According to OFR2, MoRuAu (I4mm) has a density of states within about 0.2 eV of the Fermi level of 0.888 states/eV per atom and a mean Fermi velocity of 2.448 10⁵ m/s.
According to PBEsol, Ru₂PtAl₃ (Cmmm, #65) has a longitudinal speed of sound in a polycrystal of 6.212 km/s, a transverse speed of sound in a polycrystal of 3.516 km/s and an elastic Debye temperature of 490.2 K.
At the LDA level, ordered ScSe₀.₅Te₀.₅ (R3̄m, #166) shows a bulk modulus of 86 GPa.
At the LAK level, Hg5S3Te2 (I-4m2) shows a calculated band gap of 0.00 eV.